Simulation summary

Calculations on Zr2LiN3 (No. 71) with HSE06 yield a theoretical E_gap of 1.59 eV.
Calculations on CuBiOI2 (No. 129) with HSE06 yield a theoretical E_gap of 1.00 eV.
With HSE06, we obtain for potassium hydride (No. 194) a theoretical E_gap of 4.50 eV.
With HSE06, we obtain for W3Se4S2 (No. 187) a theoretical E_gap of 1.19 eV.